{"formula": "Mo3Cr", "sg": "Fm-3m", "xc": "DFT (r2SCAN)", "mean spins by Hirshfeld partitioning (Cr) [μB]": 1.17}
{"formula": "Zr₂FeRu", "sg": "P4/mmm", "xc": "DFT (r2SCAN)", "mean spins by Hirshfeld partitioning (Fe) [μB]": 1.53}
{"formula": "Sc₈Fe₂Ag", "sg": "Imm2", "xc": "DFT (r2SCAN)", "mean spins by Hirshfeld partitioning (Fe) [μB]": 2.24}
{"formula": "Ag₆MnCl₁₂", "sg": "R-3", "xc": "DFT (r2SCAN)", "mean spins by Hirshfeld partitioning (Mn) [μB]": 3.98}